With r2SCAN, we obtain for Ga5N4As (space group #44) (remark: without LO-TO splitting) a top zone-centre optical mode of 653 cm^-1.